Calculated properties

compound & system & functional & remark & ionization potential [eV] \\
\hline
germanium selenide & 2D sheet, +2.25% equibiaxial in-plane strain & GGA-PBE & - & 5.2 \\
Bi1 S3 Sb1 & 2D sheet, +2.4% equibiaxial in-plane strain & GGA-PBEsol & doubtful & 6.2 \\